crystal  system  theory  remark  binding energy of the Cl 2p3/2 photoemission line (zero at the Fermi level, calibrated using one measured line) [eV]
uncovered (111) face of rhodium  Cl atom (in Cl3W; bonded to W, and to Rh of the surface) of the adsorbed product of the step WCl4* → WCl3* + Cl* (earlier: WCl5 dissociates at its bond to Cl), coverage 1.01 per nm²  r²SCAN ΔSCF on r²SCAN+rVV10 geometries  its lab check passed, but had no case like this; the product may have lower forms  198.81